crystal	space group	case	functional	remark	result
Cs12Ag5BiCuV5Te24	No. 1	(01-1) surface plane	r²SCAN+rVV10	-	surface energy 0.2 J/m2
KTa4C3N2	No. 166	-	r²SCAN	-	magnetic moment 0.0 μB/atom
Mg16Sn8Ge8AsN31	No. 1	(101) surface plane	r²SCAN	may be polar	surface energy 1.7 J/m2
Y-Co compound YCo5	No. 191	(21-30) surface plane	r²SCAN	-	surface energy 2.0 J/m2
potassium sodium tin oxide K3NaSn4O6	No. 146	(0001) surface plane	r²SCAN	-	surface energy 0.5 J/m2
LaTa3W3MoSe14	No. 174	-	r²SCAN+rVV10	-	magnetic moment 0.0 μB/atom
Sc4Zr11GeS30	C2/m	-	r²SCAN	-	formation energy -1.7 eV/atom
TiBe8Ge7P16	P-4	(103) surface	r²SCAN	may be polar	surface energy 1.2 J/m2